rev-vdW-DF2 predicts that Pt8In2Bi (space group P4/mmm) has a calculated E_gap of 0.0 eV.
PBE0 gives monoclinic GaScSi2O7 (space group #5) (same cell size and shape as ScInSi2O7) a calculated E_gap of 6.2 eV.
vdW-DF-cx predicts that an ultrathin sheet of GeSb2Se4 (in-plane strain: +1.6%, biaxial) has a calculated E_gap of 0.0 eV.
HSE06 hybrid DFT predicts that Pb2HfTiO6 (space group P4/mmm) has a calculated E_gap of 2.8 eV.
revPBE gives rhombohedral Mn2ZrTiO6 (manganese zirconium titanium oxide) (space group #146) ((0001) in-plane biaxial strain of +1.5%, no out-of-plane cell relaxation) a calculated E_gap of 1.3 eV.
In experiments on unstrained SiC (3C, F-43m), the band gap is 2.2 eV (bulk). GW (G0W0@PBEsol) gives 3C-SiC (space group F-43m) (-0.75% uniaxial strain along [110]) a calculated E_gap of 2.2 eV.
HSE06@PBE predicts that tetragonal Ca2BiTaO6 (calcium bismuth tantalum oxide) (space group #87) (under 10 GPa pressure) has a calculated E_gap of 3.6 eV.
When S (native sulfur, Fddd) at ambient pressure is measured, the band gap is 2.6 eV (approximate). B3LYP predicts that S (space group P3221) (at 4.5 GPa) has a calculated E_gap of 2.3 eV.
r2SCAN+rVV10 gives cubic intermetallic YAl3 (space group #225) a calculated E_gap of 0.0 eV.
HSE06 hybrid DFT predicts that rhombohedral GeSi3O8 (space group #160) has a calculated E_gap of 6.6 eV.
HSE06@PBE gives trigonal InAl2N3 (indium aluminum nitride) (space group #156) a calculated E_gap of 2.3 eV.
DFT (PBEsol) predicts that monoclinic AlIn3Sb2As2 (space group #5) (remark: doubtful: the gap is so narrow that the bands may be crossed or inverted) has a calculated E_gap of 0.1 eV.
BLYP gives tetragonal intermetallic PtRh4Al5 (space group #83) a calculated E_gap of 0.0 eV.
DFT (PBE) predicts that Si2GeN4 (space group P21/m) (+1.2% shear strain between [100] and [010]) has a calculated E_gap of 3.5 eV.
AM05 gives orthorhombic TlCu2Br3 (thallium copper bromide) (space group #63) (same cell size and shape as CsCu2Br3) a calculated E_gap of 1.7 eV.
GW (G0W0@PBE) predicts that cubic PbCsBr3 (under 2 GPa pressure) has a calculated E_gap of 2.3 eV.